Computed values

formula & space group & system & functional & remark & result \\
\hline
cubic Mo6IrAl & Pm-3 & - & vdW-DF-cx & doubtful & density of electronic states g(E) within roughly 0.2 eV on either side of the Fermi level 1.051 states/eV per atom \\
rhombohedral AuCNS & R3m & - & rev-vdW-DF2 & - & electron band mass 0.49 m_e \\
trigonal GeSb4Se7 & P-3m1 & - & DFT-LDA & - & arithmetic mean of the Voigt and Reuss shear moduli 33.64 GPa; Hill-averaged Young's modulus 82.86 GPa; c11 109.9 GPa; c12 28.17 GPa; c13 32.77 GPa; c33 66.40 GPa \\
scheelite-type SrMoO4 & I4_1/a & (100) biaxial strain, ε = +1.5% & DD-RSH-CAM & - & computed electronic band gap 7.07 eV \\
tetragonal CaCd2Ag2 & I4/mmm & at the lattice parameters of CaAu2Ag2 & HSEsol+SOC & - & computed electronic band gap 0.00 eV \\
tetragonal TaSb2 & I4/mmm & at the lattice parameters of HfSb2 & GGA-PBEsol & doubtful & avg. Fermi velocity vF 7.275 10⁵ m/s \\
orthorhombic Sc2SSe2 & Immm & pressure: 1 GPa & r²SCAN & - & longest Sc–X distance (X = first-shell neighbor) 2.697 Å; ΔV/V -1.795 % \\
NiAs-type TiAs & P6_3/mmc & under +1.5% shear between [11-20] and [1-100] & GGA-PBEsol & - & electron-phonon mass enhancement parameter λ 0.345; electronic mean free path at room temperature 3.599 nm \\
DyHBr2 & P63/mmc & - & rVV10 & - & average volume per atom 22.3 Å³/atom \\
SnSi2 & I41/amd & - & r2SCANh & - & computed electronic band gap 0.69 eV \\
RaMgPH & P3m1 & -0.5% biaxial strain in the (0001) plane & r²SCAN & - & energy relative to the unstrained structure 0.407 meV atom⁻¹; mean in-plane stress σ∥ (positive = tensile) -0.576 GPa \\
HfMoGe & Pnma & +4.5% biaxial strain in the (100) plane & SevenNet-l3i5 (machine-learned potential) & - & softest optical mode frequency at q = 0 (negative if unstable) 69.24 1/cm \\
orthorhombic Sc3InN4 & Pmmm & (010) biaxial strain, ε = +2.4% & SCAN+rVV10 & - & computed electronic band gap 1.02 eV \\
orthorhombic CSe & Pnma & pressure: 1.5 GPa & vdW-DF2 & - & average volume per atom 26.2 Å³/atom \\
rhombohedral MgZnSc4O8 & R3m & - & GGA-PBEsol & - & softest optical mode frequency at q = 0 (negative if unstable) 137.3 1/cm; direction-averaged optical dielectric constant 4.327; average lattice thermal conductivity at room temperature 13.10 W/m-K; 300 K lattice thermal conductivity (LTC) transverse to the c axis 13.93 W/m-K; c-axis component of the lattice thermal conductivity tensor at room temperature 11.44 W/m-K; κl,avg (300 K, no isotope scattering) 13.23 W/m-K \\
tetragonal MgNiO2 & P4/mmm & - & GGA-PBEsol & doubtful & ΔHf -1.72 eV/atom \\
hexagonal CrC2 & P6/mmm & - & DFT-LDA & not the ground state & density of electronic states g(E) within roughly 0.2 eV on either side of the Fermi level 0.605 states/eV per atom; avg. Fermi velocity vF 4.040 10⁵ m/s; largest atomic spin magnetic moment 0.000 Bohr magnetons \\
cubic LiMgPtSb & F-43m & - & GGA-PBEsol & - & ΔHf -0.62 eV/atom \\
tetragonal PbBiO2Br & I4mm & - & r²SCAN & - & softest optical mode frequency at q = 0 (negative if unstable) 67.50 1/cm; average lattice thermal conductivity at room temperature 4.093 W/m-K; 300 K lattice thermal conductivity (LTC) transverse to the c axis 5.700 W/m-K; c-axis component of the lattice thermal conductivity tensor at room temperature 0.878 W/m-K; κl,avg (300 K, no isotope scattering) 4.106 W/m-K \\
rhombohedral Nb2AgC & R-3m & - & optB88-vdW & - & computed electronic band gap 0.00 eV \\
cubic Sr2AuAs & Fm-3m & - & PET-OMat-S (machine-learned potential) & - & average volume per atom 28.3 Å³/atom \\
hexagonal Sc4C2SbAs & P-6m2 & - & GGA-PBEsol & - & average volume per atom 16.7 Å³/atom \\
L12 Mn3Ge & - & ε_[001] = +1.2%, uniaxial & CHGNet 0.3.0 (machine-learned potential) & without LO-TO splitting & top zone-centre optical mode 170 1/cm \\
tetragonal VTl2F4 & I4/mmm & (001) biaxial strain, ε = +0.8% & HISS & - & largest atomic spin magnetic moment 2.445 Bohr magnetons; energy relative to the unstrained structure 0.716 meV atom⁻¹; mean in-plane stress σ∥ (positive = tensile) 0.810 GPa \\